Calculated properties

Within r²SCAN+U, orthorhombic MnAlF<sub>5</sub> (110) [Cmcm, orthorhombic] (terminated by 2 F, with Al beneath) is found to have an E<sub>SS</sub> − E<sub>V</sub> (filled surface states) of 0.22 eV, an energy separation of unfilled surface states below the conduction-band bottom of 0.15 eV and a scalar surface stress ½ Tr f (positive if tensile) of 1.6 N/m.
Within r²SCAN+rVV10, the (-111) surface of Sn2Se3S [P-1] (ending in 2 Se over 2 Sn) is found to have a Se surface-atom displacement along the outward normal, referenced to the slab center of -0.10 Å.
Within r²SCAN+rVV10, the (001) surface of UO2(OH)2 [Cmce] (ending in OH over O) is found to have a scalar surface stress ½ Tr f (positive if tensile) of 1.8 N/m.
Within DFT (r2SCAN), hexagonal BaPd<sub>5</sub> (10-11) [P6/mmm, hexagonal] (terminated by half a layer of Pd, with Pd and BaPd<sub>2</sub> beneath) is found to have a surface energy σ of 1.3 J/m^2.